Calculated properties

[GGA-PBEsol] Zn substituting for Si at the (011) twin boundary in C54 TiSi2, 0.88 solute atoms per nm², with a the shortest axis and c the longest (remark: not checked against measurements): segregation energy from the same sort of site in bulk TiSi2 (negative if bound) at the most stable site = -0.20 eV